Q: What does LC-ωPBE-D3(BJ)/SMD//B3LYP-D4 with no outer waters give for the aqueous conversion of [Mn(HO2)2(H2O2)(OH)(H2O)2] (octahedral, quintet, ligand bound by 2 O and 1 OH, protonated at O ×3 and coordinated O) to [Mn(HO2)3(H2O)3] (octahedral, quintet, ligand bound by 3 O, protonated at O ×3) (balanced by liquid water; ligand, in any protonation state: peroxide) (remark: not checked against measurements)?
A: The standard Gibbs energy change at 25 °C is -2.6 kJ/mol.

Q: What does ωB97M-V/SMD//B3LYP-D4 with 12 explicit outer waters and a learned potential's vibrations give for the aqueous conversion of [Si(C4H4O5)(OH)2(H2O)] (trigonal bipyramidal, singlet, ligand bound by 1 alcohol O and 1 carboxyl O, protonated at carboxyl O) to [Si(C4H5O5)(OH)3] (tetrahedral, singlet, ligand bound by 1 alcohol O, protonated at carboxyl O ×2) (balanced by liquid water; ligand, in any protonation state: L-malate) (remark: not checked against measurements; unsure by about 10 kJ/mol)?
A: The standard Gibbs energy change at 25 °C is 9.0 kJ/mol.